At the TASK level, CdSc2Se4 (P-42m, tetragonal) (on the lattice of CdGa2Se4) shows a calculated band gap of 2.48 eV.
At the HSEsol level, W5Ru3 (Pm, monoclinic) shows a calculated band gap of 0.00 eV.